r²SCAN with HSE06 band edges run on Sr3Ga2P4 in C2/c, #15, P on the Ga site (P_Ga) (remark: further charges may be stable) finished: zero phonon line (electron capture at charge +2) = 1.16 eV, relaxation energy (electron capture at charge +2) = 0.44 eV, mean phonon energy (electron capture at charge +2) = 25 meV, lower bound on the Huang Rhys factor (electron capture at charge +2) = 17.3, classical barrier to nonradiative capture (electron capture at charge +2) = 0.30 eV, emission peak if radiative (electron capture at charge +2) = 0.72 eV